Calculations on the reaction F* + Hf(MeCp)2Me(OMe) → OMe* + Hf(MeCp)2MeF (Hf(MeCp)2Me(OMe) = methoxo(methyl)bis(methylcyclopentadienyl)hafnium) on amorphous Al2O3 surface with 7.2 F atoms per nm² (lateral cell area: 2.22 nm²) with r²SCAN+rVV10 (remark: one patch of a glass that a learned potential made; the slab has a lower form) yield a Hf-F distance at the transition state (a bond that the reaction forms) of 2.06 Å, a O-Al distance at the transition state (a bond that the reaction forms) of 1.74 Å, a Hf-O distance at the transition state (a bond that the reaction breaks) of 3.07 Å, a F-Al distance at the transition state (a bond that the reaction breaks) of 1.87 Å, a lower bound on the transition state's imaginary frequency of 33 cm-1 and a zero-point correction to the transition-state energy (relative to the separated reactants) of 0.10 eV.